Computed values

* monolayer PtS2 on Bi(0001): r²SCAN+rVV10 with HSE06 band edges (remark: this method failed a lab check: a barrier's change between two contacts, against spectra) electron injection barrier 0.492 eV, hole injection barrier 2.16 eV